Calculated properties

| Formula | Symmetry | measured | Method | Result |
|---|---|---|---|---|
| Ag2MgTe2 | R-3m | - | HSE06+D3 | computed band gap E$_g$ 1.12 eV |
| P2S3 | P2/c | P2S3 (phase not stated): formation enthalpy = -0.167 eV/atom (relative to white phosphorus) | r2SCAN+rVV10 | E$_f$ -0.18 eV/atom |
| intermetallic Fe$_3$Rh$_2$Ir$_3$(104) surface | P4/mmm | - | DFT-r2SCAN | E$_{surf}$ 2.31 J m-2 |
| nickel telluride Ni$_2$Te | P6$_3$/mmc | - | r2SCAN, from the Fermi surface | average plasma frequency 5.66 eV |